DFT results

Crystal, Symmetry, System, Method, Result
CrPt6Cu5, Immm, -, DFT (r2SCAN), volume 14 Å³/atom
Li2CaNpTe4, P2/m, -, r2SCAN+rVV10, hole mass (at 11° from [101]) 0.62 m_e; hole mass (along b) 1.3 m_e; hole mass (at 9° from [10−1]) 3.9 m_e
YIrBi, P-62m, 193Ir Mössbauer parameters, DFT (r2SCAN), mean isomer shift against Ir metal -0.03 mm/s
SrV2TeO8, C2/m, -, DFT (r2SCAN), electron density of states mass 1.5 m_e; effective density of conduction states at 300 K 4.6e+19 per cm³; distance to the next conduction band 0.40 eV; hole mass 3.4 m_e; hole density of states mass 4.0 m_e; effective density of valence states at 300 K 2e+20 per cm³
AuSbSe, Pc, -, r2SCAN+rVV10, "electrons per atom (filled shells, Au 5d) 9.5; band centre from the valence band top (filled shells, Au 5d) -4.72 eV; electrons per atom (filled shells, Sb 5s) 1.8; band centre from the valence band top (filled shells, Sb 5s) -9.02 eV; electrons per atom (filled shells, Sb 5p) 3.1; band centre from the valence band top (filled shells, Sb 5p) -3.28 eV"
Pd2AgBi, Fm-3m, -, DFT (r2SCAN), formation energy -0.2 eV/atom
HgPu2O2, I4/mmm, -, DFT (r2SCAN), plasma frequency 2.08 eV; rms Fermi velocity 1.99 ×10⁵ m/s; resistivity times mean free path 33.7 ×10⁻¹⁶ Ω m²; lowest plasma frequency 0.84 eV; highest plasma frequency 2.48 eV; resistivity times mean free path along best axis 25.7 ×10⁻¹⁶ Ω m²
BaSn2O3, Pnna, -, DFT (r2SCAN), hole mass (along b) 0.35 m_e; hole mass (along a) 0.65 m_e; hole mass (along c) 1.7 m_e
Rb2Sn2(NH3), P21/c, -, r2SCAN+rVV10, mean electron effective mass 0.40 m_e
RbLi6NpO6, R-3m, -, r2SCAN+U, energy above hull 0.0 meV/atom; density 4.93 g/cm³
K3NpO4(OH)2, Pccn, -, DFT (r2SCAN), "electrons per atom (filled shells, K 3p) 6.0; band centre from the valence band top (filled shells, K 3p) -11.62 eV; electrons per atom (filled shells, Np 6d) 1.8; band centre from the valence band top (filled shells, Np 6d) -3.05 eV; electrons per atom (filled shells, Np 5f) 3.6; band centre from the valence band top (filled shells, Np 5f) -1.75 eV"
Hf3Ir6Si5, Pmmn, -, DFT (r2SCAN), "electrons per atom (filled shells, Hf 5d) 3.1; band centre from the Fermi level (filled shells, Hf 5d) -3.44 eV; electrons per atom (filled shells, Ir 5d) 8.0; band centre from the Fermi level (filled shells, Ir 5d) -3.95 eV; electrons per atom (filled shells, Si 3p) 2.9; band centre from the Fermi level (filled shells, Si 3p) -5.00 eV"
Sc3Zr3MnAs2, P-62m, -, DFT (r2SCAN), mean Bader charge (Sc) 1.40 e; mean Bader charge (Zr) 0.72 e; mean Bader charge (Mn) -2.37 e; mean Bader charge (As) -2.00 e
CaYMg2, P4/mmm, -, DFT (r2SCAN), plasma frequency 4.16 eV; rms Fermi velocity 5.37 ×10⁵ m/s; resistivity times mean free path 15.8 ×10⁻¹⁶ Ω m²; lowest plasma frequency 3.68 eV; highest plasma frequency 4.38 eV; resistivity times mean free path along best axis 14.6 ×10⁻¹⁶ Ω m²
La2PdPtAu, P21/m, -, DFT (r2SCAN), unscreened plasma energy of free electrons 3.05 eV; least unscreened plasma energy over polarisations 2.47 eV; lowest plasmon 10.79 eV; sunlight absorbed by an opaque piece 46 %; daylight through a 10 nm film 30 %; width of hyperbolic range 0.00 eV
SrMnS2, Cmcm, -, r2SCAN shifted to the HSE06 gap, onset of direct absorption at 1 per μm 3.50 eV; computed onset above band gap 0.32 eV; onset of direct absorption at 10 per μm 3.85 eV; direct absorption at 589 nm 0.00 per μm; efficiency of an ideal solar cell 0.5 μm thick by direct absorption 1.4 %
MgPd3Al3, R-3m, -, DFT (r2SCAN), interband ε2 (0.5 eV) 38; interband ε2 (0.75 eV) 22; interband ε2 (1 eV) 11; interband ε2 (1.25 eV) 9.3; interband ε2 (1.5 eV) 7.9; interband ε2 (2 eV) 3.1
RhCuAl2, P4/mmm, -, DFT (r2SCAN), plasma frequency 6.47 eV; rms Fermi velocity 7.96 ×10⁵ m/s; resistivity times mean free path 9.72 ×10⁻¹⁶ Ω m²; lowest plasma frequency 5.26 eV; highest plasma frequency 7.00 eV; resistivity times mean free path along best axis 8.40 ×10⁻¹⁶ Ω m²
SrPtIn, P21/m, -, DFT (r2SCAN), states at Fermi level with spin-orbit coupling 0.54 per eV per atom
UAl3C3, P63/mmc, -, DFT (r2SCAN), "sizes of spin moments (with spin-orbit coupling, U) 1.79 μB"
ErCu4Au, F-43m, -, DFT (r2SCAN), shear modulus 46.4 GPa; Young's modulus 125 GPa; Poisson ratio 0.35; density 11.9 g/cm³; hydrostatic bulk modulus 136 GPa; universal anisotropy index 0.01
Rb3Tl3CdF8, R-3m, -, hybrid DFT (HSE06), computed band gap 5.0 eV
Pt4Ag, Immm, -, DFT (r2SCAN), mean interband ε2 from 800 to 2500 nm 78
Y3Sc, P63/mmc, -, DFT (r2SCAN), plasma frequency 2.61 eV; rms Fermi velocity 3.08 ×10⁵ m/s; resistivity times mean free path 23.7 ×10⁻¹⁶ Ω m²; lowest plasma frequency 2.13 eV; highest plasma frequency 3.37 eV; resistivity times mean free path along best axis 15.3 ×10⁻¹⁶ Ω m²
Ag4PbCl6, Cm, -, r2SCAN+rVV10, electron mass (along b) 0.32 m_e; electron mass (at 3° from a) 0.33 m_e; electron mass (at 3° from the normal to the ab plane) 0.86 m_e
Y2IrGa3, P63/mmc, -, DFT (r2SCAN), permittivity at 633 nm (ε1) 12; permittivity at 633 nm (ε2) 20
RbYMnWO6, P21, -, r2SCAN+U, net magnetic moment 0.0 μB/atom
CsRbSiTeSe2, C2/m, -, r2SCAN+rVV10, "band centre from the valence band top (filled shells, Te 5s) -9.79 eV; electrons per atom (filled shells, Te 5p) 4.8; band centre from the valence band top (filled shells, Te 5p) -1.00 eV; electrons per atom (filled shells, Se 4p) 4.8; band centre from the valence band top (filled shells, Se 4p) -2.10 eV"
Ti5Si3B, P63/mcm, -, DFT (r2SCAN), colour CIELAB (L*) 77; colour CIELAB (a*) -3; colour CIELAB (b*) 3; colour CIELAB (C*) 4
TmRuGa3, Pm-3m, -, DFT (r2SCAN), unscreened plasma energy of free electrons 3.70 eV; lowest plasmon 16.99 eV; sunlight absorbed by an opaque piece 47 %; daylight through a 10 nm film 19 %; mean interband ε2 from 800 to 2500 nm 22
Sc3Rh4P4, Immm, -, DFT (r2SCAN), wavelength (dip in reflectance) 700 nm; reflectance (dip in reflectance) 44 %
RaNiOsO6, P312, -, r2SCAN+U, field gradient Vzz (Ra) -12.4 ×10²¹ V/m²; field gradient's asymmetry (Ra) 0.00; field gradient Vzz (Ni) 0.97 ×10²¹ V/m²; field gradient's asymmetry (Ni) 0.01; quadrupole coupling size (Ni) 3.79 MHz; highest NQR line (Ni) 1.90 MHz